Q: What does HSEsol give for NiWF6 (R-3)?
A: The calculated direct band gap is 2.022 eV and the max. atomic spin moment ms is 1.770 Bohr magnetons.

Q: What does PBEsol give for BeZn4Se2Te3 (Cm) (at 2 GPa)?
A: The calculated direct band gap is 1.280 eV.

Q: What does HSE06 give for rhombohedral LiIrSe2 (R-3m) (with the lattice vectors of LiIrS2)?
A: The calculated direct band gap is 1.899 eV.

Q: What does LDA give for rhombohedral Ba2ScBiO6 (R-3)?
A: The calculated direct band gap is 1.896 eV.